With r2SCAN+rVV10, we obtain for a free-standing (111) film of 6 cation layers cut from polar orthorhombic (Pca21) ZrO2 (polar axis c, with 1 × (OH⁻ added on the positive face and H⁺ added on the negative face), doped with 2 Gd for Zr and 1 O vacancy per 46 Å² cell, dopants in the outermost cation layer at the polarization's positive face) (remark: not checked against measurements; includes a lasting rearrangement of the host) a mean change on doping in the bond vectors of cation layer 1 (counted from the polarization's positive face) of 0.53 Å, a mean change on doping in the bond vectors of cation layer 2 (counted from the polarization's positive face) of 0.12 Å, a mean change on doping in the bond vectors of cation layer 3 (counted from the polarization's positive face) of 0.03 Å, a mean change on doping in the bond vectors of cation layer 4 (counted from the polarization's positive face) of 0.01 Å, a mean change on doping in the bond vectors of cation layer 5 (counted from the polarization's positive face) of 0.00 Å and a mean change on doping in the bond vectors of cation layer 6 (counted from the polarization's positive face) of 0.00 Å.

Calculations on an isolated slab with 6 metal-atom layers built from bulk ferroelectric Pca21 HfO₂ in the (001) orientation (polar axis c, 1×2 cell, with 2 × (OH⁻ added on the positive face and H⁺ added on the negative face), doped with 2 Al for Hf and 1 O vacancy per 52 Å² cell, dopants in the outermost cation layer at the polarization's positive face) with r2SCAN+rVV10 (remark: not checked against measurements; includes a lasting rearrangement of the host) yield a mean change on doping in the bond vectors of cation layer 1 (counted from the polarization's positive face) of 0.62 Å, a mean change on doping in the bond vectors of cation layer 2 (counted from the polarization's positive face) of 0.16 Å, a mean change on doping in the bond vectors of cation layer 3 (counted from the polarization's positive face) of 0.06 Å, a mean change on doping in the bond vectors of cation layer 4 (counted from the polarization's positive face) of 0.02 Å, a mean change on doping in the bond vectors of cation layer 5 (counted from the polarization's positive face) of 0.01 Å and a mean change on doping in the bond vectors of cation layer 6 (counted from the polarization's positive face) of 0.00 Å.